Computed values

crystal  space group  case  theory  strain energy per atom [meV/atom]  mean in-plane stress σ∥ (positive = tensile) [GPa]
ordered CuIn₀.₅Al₀.₅O₂  P3̄m1  (101̄0) in-plane biaxial strain of +1.5%  SevenNet-l3i5 (machine-learned potential)  5.258  4.558